Sc2CrF8 (C2/m); PBEsol; lowest optical phonon frequency at Γ (imaginary shown as negative): 89.49 cm^-1
CaNiO3 (R-3c); PBEsol; lowest optical phonon frequency at Γ (imaginary shown as negative): -100.5 cm^-1